Simulation summary

Crystal & Case & Theory & Remark & Result \\
\hline
β-Si$_{3}$N$_{4}$(0001) with surface group densities of 6.0 nm⁻² for NH$_{2}$ and 6.0 nm⁻² for NH & etch step (*N)2(*NH)SiBr + H2O(g) → (*N)2(*NH)Si(OH) + HBr(g) (H2O replacing Br), 1.50 nm² surface cell & transition-state theory on HSE06-D3(BJ)//r²SCAN+rVV10 with a ωB97M-V cluster correction & r2SCAN+rVV10 missed its lab check on barriers; the saddle may be that of another motion & log10 of the reaction rate per free site in s⁻¹ from the gas phase at 1 Torr and 25 °C -16.7; log10 of the reaction rate per free site in s⁻¹ from the gas phase at 1 Torr and 250 °C -8.0; log10 of the reaction rate per free site in s⁻¹ from the gas phase at 1 Torr and 600 °C -3.2; log10 k (k in s⁻¹, reaction from the adsorbed state, 25 °C) -12.9; log10 k (k in s⁻¹, reaction from the adsorbed state, 250 °C) -1.3; log10 k (k in s⁻¹, reaction from the adsorbed state, 600 °C) 4.9 \\
fluorinated wurtzite ZnO(0001), with 5.6 bridging F per nm² & etch step *ZnF + HF(g) → *ZnF-F + H (on 1 O), where F is shared with Zn and Zn (HF splitting its H-F bond), at a site with one Zn that starts bonded to O at 1.93, O at 1.93, O at 1.94 and F at 2.07 Å, 1.08 nm² cell & transition-state theory on rev-vdW-DF2//r²SCAN+rVV10 & not checked against measurements; a barrierless path may exist; the polar slab has an unscreened field & log10 of the reaction rate per free site in s⁻¹ from the gas phase at 1 Torr and 250 °C -0.5; log10 of the reaction rate per free site in s⁻¹ from the gas phase at 1 Torr and 600 °C 0.9; log10 k (k in s⁻¹, reaction from the adsorbed state, 25 °C) -7.7; log10 k (k in s⁻¹, reaction from the adsorbed state, 250 °C) 1.2; log10 k (k in s⁻¹, reaction from the adsorbed state, 600 °C) 6.0 \\
α-cristobalite SiO$_{2}$(101) with single silanols (one OH per surface Si) at 4.9 per nm² & reaction O-Fe(iPr-amd)* + H2 → O-FeH* + HiPr-amd (co-reactant's ligand exchange; following O-H* + Fe(iPr-amd)2 → O-Fe(iPr-amd)* + HiPr-amd; the grafted Fe is bonded to one O and one OH of the surface; iPr-amd = N,N'-diisopropylacetamidinato), 1.63 nm² surface cell & transition-state theory on rev-vdW-DF2//r²SCAN+rVV10 & r2SCAN+rVV10 missed its lab check on barriers; a lower path may exist; the products lie above the transition state & log10 of the reaction rate per free site in s⁻¹ from the gas at 1 Torr and 100 °C -4.5; log10 of the reaction rate per free site in s⁻¹ from the gas at 1 Torr and 200 °C -2.7; log10 of the reaction rate per free site in s⁻¹ from the gas at 1 Torr and 300 °C -1.6; log10 of the reaction rate per free site in s⁻¹ from the gas at 1 Torr and 400 °C -0.8 \\
otherwise H-covered diamond(001)-2×1 & reaction C2H4(g) → C2H4* (addition to dangling bonds; one C atom bonds to each site) at the two atoms of one dimer (bare C and bare C), 1.01 nm² surface cell & transition-state theory on ωB97M-V//r²SCAN+rVV10 & r2SCAN+rVV10 missed its lab check on barriers & log10 of the reaction rate per free site in s⁻¹ from the gas at 1 Torr and 700 °C -6.6; log10 of the reaction rate per free site in s⁻¹ from the gas at 1 Torr and 900 °C -5.1; log10 of the reaction rate per free site in s⁻¹ from the gas at 1 Torr and 1100 °C -4.0 \\
β2 phase of the otherwise clean InAs(001)-(2×4) surface & reaction H2(g) + Cl* → H* + HCl(g) (exchange with a surface group; the molecule's H atom bonds to the surface group's Cl atom, and the rest of the molecule stays on the surface) at a surface In atom at the trench's edge, H bonded to a neighbouring As, A = 2.96 nm² per cell & transition-state theory on HSE06-D3(BJ)//r²SCAN+rVV10 & not checked against measurements; the products lie above the transition state & log10 of the reaction rate per free site in s⁻¹ from the gas at 1 Torr and 400 °C -3.9; log10 of the reaction rate per free site in s⁻¹ from the gas at 1 Torr and 550 °C -2.6; log10 of the reaction rate per free site in s⁻¹ from the gas at 1 Torr and 700 °C -1.7 \\
bare β-Ga2O3(010) & reaction H2 → H* + H* (dissociative adsorption), 1.37 nm² cell & transition-state theory on RPBE//r²SCAN+rVV10 & r2SCAN+rVV10 missed its lab check on barriers & log10 of the reaction rate per free site in s⁻¹ from the gas at 1 Torr and 100 °C 0.8; log10 of the reaction rate per free site in s⁻¹ from the gas at 1 Torr and 200 °C 1.3; log10 of the reaction rate per free site in s⁻¹ from the gas at 1 Torr and 300 °C 1.6; log10 of the reaction rate per free site in s⁻¹ from the gas at 1 Torr and 400 °C 1.9 \\
H-covered Si(110) with one adatom bound to each topmost Si & etch step (*Si)(*SiH)SiBr2 + HBr(g) → (*SiH)SiBr3 + *SiH (HBr breaking the Si-Si back bond; once the site has reacted with 1 HBr), 1.25 nm² surface cell & transition-state theory on HSE06-D3(BJ)//r²SCAN+rVV10 & r2SCAN+rVV10 missed its lab check on barriers; a lower path may exist & log10 of the reaction rate per free site in s⁻¹ from the gas phase at 1 Torr and 25 °C -25.0; log10 of the reaction rate per free site in s⁻¹ from the gas phase at 1 Torr and 250 °C -13.3; log10 of the reaction rate per free site in s⁻¹ from the gas phase at 1 Torr and 600 °C -6.9; log10 k (k in s⁻¹, reaction from the adsorbed state, 25 °C) -20.2; log10 k (k in s⁻¹, reaction from the adsorbed state, 250 °C) -6.5; log10 k (k in s⁻¹, reaction from the adsorbed state, 600 °C) 0.7 \\
β-phase ZrF$_{4}$($\bar{1}$11) & ligand transfer F* + AlCl(CH3)2 → Cl* + AlF(CH3)2, which hands Cl to a top Zr atom (originally bonded to 6 F), 1.80 nm² surface cell & transition-state theory on rev-vdW-DF2//r²SCAN+rVV10 & r2SCAN+rVV10 missed its lab check on barriers; a barrierless path may exist; a higher saddle may lie on the way; a lower path may exist; the products lie above the transition state & log10 of the reaction rate per free site (s⁻¹) from the gas at 1 Torr and 150 °C 4.3; log10 of the reaction rate per free site (s⁻¹) from the gas at 1 Torr and 250 °C 3.6; log10 of the reaction rate per free site (s⁻¹) from the gas at 1 Torr and 350 °C 3.1; log10 of the surface reaction rate constant in s⁻¹ at 150 °C, from the adsorbed state 5.9; log10 of the surface reaction rate constant in s⁻¹ at 250 °C, from the adsorbed state 7.3; log10 of the surface reaction rate constant in s⁻¹ at 350 °C, from the adsorbed state 8.3 \\
amorphous HfO2 with 6.7 F per nm² & ligand transfer F* + GeCl4 → Cl* + GeFCl3, which hands Cl to a top Hf atom (originally bonded to 5 F and 1 O), 1.19 nm² cell & transition-state theory on RPBE//r²SCAN+rVV10 & r2SCAN+rVV10 missed its lab check on barriers; one patch of a glass that a learned potential made; the barrier may be largely the molecule's release from another site; the surface is metastable, as it has a lower form & log10 of the reaction rate per free site (s⁻¹) from the gas at 1 Torr and 150 °C -11.8; log10 of the reaction rate per free site (s⁻¹) from the gas at 1 Torr and 250 °C -9.5; log10 of the reaction rate per free site (s⁻¹) from the gas at 1 Torr and 350 °C -7.9 \\
hydroxyl-terminated α-Al$_{2}$O$_{3}$(0001), 15.3 bridging OH per nm² & reaction O-AlMe(OiPr)* + H2O2 → O-Al(OMe)(OiPr)* + H2O (oxidant's insertion; following O-H* + AlMe2(OiPr) → O-AlMe(OiPr)* + CH4; the grafted Al is bonded to one O and one OH of the surface), 1.37 nm² surface cell & transition-state theory on ωB97M-V//r²SCAN+rVV10 & not checked against measurements; its electronic state is in doubt & log10 of the reaction rate per free site in s⁻¹ from the gas at 1 Torr and 200 °C -2.5; log10 of the reaction rate per free site in s⁻¹ from the gas at 1 Torr and 300 °C -1.8; log10 of the reaction rate per free site in s⁻¹ from the gas at 1 Torr and 400 °C -1.4; log10 of the surface reaction rate constant in s⁻¹, starting from the adsorbed state, at 100 °C -3.6; log10 of the surface reaction rate constant in s⁻¹, starting from the adsorbed state, at 200 °C -0.2; log10 of the surface reaction rate constant in s⁻¹, starting from the adsorbed state, at 300 °C 2.0 \\
otherwise hydrogen-terminated Ge(110) surface & reaction Si2Cl6(g) → Si2Cl5* + Cl* (dissociative adsorption) at two bonded surface atoms (bare Ge and bare Ge), 1.36 nm² surface cell & transition-state theory on r²SCAN+rVV10 & this method missed its lab check on barriers & log10 of the reaction rate per free site in s⁻¹ from the gas at 1 Torr and 300 °C -1.2; log10 of the reaction rate per free site in s⁻¹ from the gas at 1 Torr and 400 °C -1.0; log10 of the reaction rate per free site in s⁻¹ from the gas at 1 Torr and 500 °C -0.9; log10 of the surface reaction rate constant in s⁻¹, starting from the adsorbed state, at 300 °C 7.5; log10 of the surface reaction rate constant in s⁻¹, starting from the adsorbed state, at 400 °C 8.1; log10 of the surface reaction rate constant in s⁻¹, starting from the adsorbed state, at 500 °C 8.6 \\
bare Al(111) & reaction SiHMe3 → SiMe3* + H* (dissociative adsorption), 1.10 nm² cell & transition-state theory on rev-vdW-DF2//r²SCAN+rVV10 & r2SCAN+rVV10 missed its lab check on barriers & log10 of the reaction rate per free site in s⁻¹ from the gas at 1 Torr and 100 °C -3.2; log10 of the reaction rate per free site in s⁻¹ from the gas at 1 Torr and 200 °C -2.2; log10 of the reaction rate per free site in s⁻¹ from the gas at 1 Torr and 300 °C -1.5; log10 of the reaction rate per free site in s⁻¹ from the gas at 1 Torr and 400 °C -1.0; log10 of the surface reaction rate constant in s⁻¹, starting from the adsorbed state, at 100 °C 3.0; log10 of the surface reaction rate constant in s⁻¹, starting from the adsorbed state, at 200 °C 5.0 \\
H-covered Ge(001)-2×1 & reaction SnCl2(g) + H* → SnHCl2* (insertion in a surface bond) at a surface Sn atom next to Ge, 2.56 nm² surface cell & transition-state theory on HSE06-D3(BJ)//r²SCAN+rVV10 with a ωB97M-V cluster correction & not checked against measurements & log10 of the reaction rate per free site in s⁻¹ from the gas at 1 Torr and 300 °C -3.8; log10 of the reaction rate per free site in s⁻¹ from the gas at 1 Torr and 400 °C -3.0; log10 of the reaction rate per free site in s⁻¹ from the gas at 1 Torr and 500 °C -2.4; log10 of the surface reaction rate constant in s⁻¹, starting from the adsorbed state, at 300 °C 1.0; log10 of the surface reaction rate constant in s⁻¹, starting from the adsorbed state, at 400 °C 2.7; log10 of the surface reaction rate constant in s⁻¹, starting from the adsorbed state, at 500 °C 4.0 \\
OH/H-terminated AlN(10$\bar{1}$0) (OH on every top Al, H on every top N) & etch step *NH + HF(g) → F (on 1 Al) + *NH-H (HF splitting its H-F bond), 0.93 nm² surface cell & transition-state theory on HSE06-D3(BJ)//r²SCAN+rVV10 & not checked against measurements; the surface is metastable, as it has a lower form & log10 of the reaction rate per free site (s⁻¹) from the gas at 1 Torr and 250 °C -9.6; log10 of the reaction rate per free site (s⁻¹) from the gas at 1 Torr and 600 °C -4.9; log10 of the surface reaction rate constant in s⁻¹ at 25 °C, from the adsorbed state -19.6; log10 of the surface reaction rate constant in s⁻¹ at 250 °C, from the adsorbed state -6.0; log10 of the surface reaction rate constant in s⁻¹ at 600 °C, from the adsorbed state 1.3 \\
adsorbate-free In$_{0.5}$Ga$_{0.5}$As(110) & etch step *Ga + *AsH2 + HBr(g) → *Ga-Br + AsH3(g) (HBr turning AsH2 into AsH3, with its Br going to Ga; once the site has reacted with 2 HBr), 1.46 nm² surface cell & transition-state theory on RPBE//r²SCAN+rVV10 & not checked against measurements; a lower path may exist; the alloy is an ordered stand-in & log10 of the reaction rate per free site in s⁻¹ from the gas phase at 1 Torr and 25 °C -3.7; log10 of the reaction rate per free site in s⁻¹ from the gas phase at 1 Torr and 250 °C -1.0; log10 of the reaction rate per free site in s⁻¹ from the gas phase at 1 Torr and 600 °C 0.6; lg(k/s⁻¹) for surmounting the energy barrier from the path's initial geometry at 25 °C 3.0; lg(k/s⁻¹) for surmounting the energy barrier from the path's initial geometry at 250 °C 7.4 \\
amorphous Si$_{2}$N$_{2}$O terminated with 1.7 NH$_{2}$, 3.4 OH and 3.4 NH groups per nm² & etch step (*NH)2(*O)Si(OH) + H2O(g) → (*NH)2Si(OH)2 + *OH (H2O breaking the Si-O back bond), at the Si atom initially bonded to two O (1.62, 1.66 Å) and two N (1.70, 1.73 Å), 1.66 Å bond cleaved, 1.18 nm² surface cell & transition-state theory on HSE06-D3(BJ)//r²SCAN+rVV10 & r2SCAN+rVV10 missed its lab check on barriers; a lower path may exist; its edge-sharing tetrahedra may be unusually reactive; one patch of a glass that a learned potential made; one site of one small amorphous model; the surface is metastable, as it has a lower form & log10 of the reaction rate per free site in s⁻¹ from the gas phase at 1 Torr and 250 °C -13.2; log10 of the reaction rate per free site in s⁻¹ from the gas phase at 1 Torr and 600 °C -6.9; log10 k (k in s⁻¹, reaction from the adsorbed state, 25 °C) -25.3; log10 k (k in s⁻¹, reaction from the adsorbed state, 250 °C) -9.0; log10 k (k in s⁻¹, reaction from the adsorbed state, 600 °C) -0.3 \\
otherwise bare AlSb(110) & reaction AsH3(g) + CH3* → AsH2* + CH4(g) (exchange with a surface group; the molecule's H atom bonds to the surface group's C atom, and the rest of the molecule stays on the surface) at a surface Al atom, H bonded to a neighbouring Sb, A = 1.61 nm² per cell & transition-state theory on RPBE//r²SCAN+rVV10 & not checked against measurements & log10 of the reaction rate per free site in s⁻¹ from the gas at 1 Torr and 400 °C -4.9; log10 of the reaction rate per free site in s⁻¹ from the gas at 1 Torr and 550 °C -3.7; log10 of the reaction rate per free site in s⁻¹ from the gas at 1 Torr and 700 °C -2.8; log10 of the surface reaction rate constant in s⁻¹, starting from the adsorbed state, at 400 °C 3.9 \\
otherwise H-covered 2×1 surface of 3C-SiC(001) & reaction H2(g) + Cl* → H* + HCl(g) (exchange with a surface group; the two bonds swap partners) at a surface Si atom, H bonded to a neighbouring Si, A = 1.52 nm² per cell & transition-state theory on ωB97M-V//r²SCAN+rVV10 & not checked against measurements & log10 of the reaction rate per free site in s⁻¹ from the gas at 1 Torr and 1100 °C -4.1; log10 of the reaction rate per free site in s⁻¹ from the gas at 1 Torr and 1350 °C -2.8; log10 of the reaction rate per free site in s⁻¹ from the gas at 1 Torr and 1600 °C -1.8 \\
clean (111) surface of gold & etch step CH3Cl(g) → CH3 (on 1 Au) + Cl (on 3 Au) (CH3Cl breaking its C-Cl bond), 1.16 nm² surface cell & transition-state theory on r²SCAN+rVV10 & not checked against measurements & log10 of the reaction rate per free site (s⁻¹) from the gas at 1 Torr and 25 °C -17.0; log10 of the reaction rate per free site (s⁻¹) from the gas at 1 Torr and 250 °C -8.5; log10 of the reaction rate per free site (s⁻¹) from the gas at 1 Torr and 600 °C -3.7; log10 of the surface reaction rate constant in s⁻¹ at 25 °C, from the adsorbed state -13.6; log10 of the surface reaction rate constant in s⁻¹ at 250 °C, from the adsorbed state -2.6; log10 of the surface reaction rate constant in s⁻¹ at 600 °C, from the adsorbed state 3.4 \\
hydroxylated (001) surface of anatase TiO$_{2}$, bearing 4.7 terminal OH groups per square nanometre & reaction OH* + H2O2 → OOH* + H2O (surface group's replacement), 1.28 nm² surface cell & transition-state theory on ωB97M-V//r²SCAN+rVV10 & not checked against measurements; a higher saddle may lie on the way; the products lie above the transition state & log10 of the reaction rate per free site in s⁻¹ from the gas at 1 Torr and 100 °C 1.7; log10 of the reaction rate per free site in s⁻¹ from the gas at 1 Torr and 200 °C 1.5; log10 of the reaction rate per free site in s⁻¹ from the gas at 1 Torr and 300 °C 1.4; log10 of the reaction rate per free site in s⁻¹ from the gas at 1 Torr and 400 °C 1.4; log10 of the surface reaction rate constant in s⁻¹, starting from the adsorbed state, at 100 °C 4.9; log10 of the surface reaction rate constant in s⁻¹, starting from the adsorbed state, at 200 °C 6.7 \\
Si$_{0.5}$Ge$_{0.5}$(100)-2×1 with one H saturating the dangling bond of each dimer atom & etch step (*Ge)(*Si)(*SiH)Ge(OH) + H2O(g) → (*Ge)(*Si)Ge(OH)2 + *SiH2 (H2O breaking the Ge-Si dimer bond), Ge site, starting neighbours O 1.81 Å, Si 2.40 Å, Si 2.48 Å, Ge 2.45 Å, the 2.48 Å bond breaks, 1.22 nm² surface cell & transition-state theory on HSE06-D3(BJ)//r²SCAN+rVV10 & r2SCAN+rVV10 missed its lab check on barriers; one random arrangement of the alloy & log10 of the reaction rate per free site in s⁻¹ from the gas phase at 1 Torr and 25 °C -14.7; log10 of the reaction rate per free site in s⁻¹ from the gas phase at 1 Torr and 250 °C -7.4; log10 of the reaction rate per free site in s⁻¹ from the gas phase at 1 Torr and 600 °C -3.4; log10 k (k in s⁻¹, reaction from the adsorbed state, 25 °C) -11.7; log10 k (k in s⁻¹, reaction from the adsorbed state, 250 °C) -1.6; log10 k (k in s⁻¹, reaction from the adsorbed state, 600 °C) 3.7 \\
GaSb(110) surface without adsorbates & reaction NH2N(CH3)2(g) → NH2* + N(CH3)2* (dissociative adsorption; NH2 goes to the Sb atom and N(CH3)2 to the Ga atom) at two bonded surface atoms (bare Ga and bare Sb), 1.58 nm² surface cell & transition-state theory on rev-vdW-DF2//r²SCAN+rVV10 & r2SCAN+rVV10 missed its lab check on barriers; its electronic state is in doubt & log10 of the reaction rate per free site in s⁻¹ from the gas at 1 Torr and 400 °C -0.6; log10 of the reaction rate per free site in s⁻¹ from the gas at 1 Torr and 550 °C -0.3; log10 of the reaction rate per free site in s⁻¹ from the gas at 1 Torr and 700 °C 0.0; log10 of the surface reaction rate constant in s⁻¹, starting from the adsorbed state, at 400 °C 4.1; log10 of the surface reaction rate constant in s⁻¹, starting from the adsorbed state, at 550 °C 5.8; log10 of the surface reaction rate constant in s⁻¹, starting from the adsorbed state, at 700 °C 7.0 \\
H-covered GaN(000-1) & reaction Zn(C2H5)2(g) + H* → ZnC2H5* + C2H6(g) (exchange with a surface group; the molecule's C atom bonds to the surface group's H atom, and the rest of the molecule stays on the surface) at a surface N atom, H on three top atoms in four, 1.05 nm² cell & transition-state theory on RPBE//r²SCAN+rVV10 & not checked against measurements & log10 of the reaction rate per free site in s⁻¹ from the gas at 1 Torr and 700 °C -5.8; log10 of the reaction rate per free site in s⁻¹ from the gas at 1 Torr and 900 °C -4.7; log10 of the reaction rate per free site in s⁻¹ from the gas at 1 Torr and 1100 °C -3.9 \\
bare InP(110) & etch step CF3I(g) → CF3 (on 1 In) + I (on 1 P) (CF3I breaking its C-I bond), 1.47 nm² cell & transition-state theory on RPBE//r²SCAN+rVV10 & not checked against measurements & log10 of the reaction rate per free site (s⁻¹) from the gas at 1 Torr and 25 °C -15.9; log10 of the reaction rate per free site (s⁻¹) from the gas at 1 Torr and 250 °C -8.4; log10 of the reaction rate per free site (s⁻¹) from the gas at 1 Torr and 600 °C -4.2 \\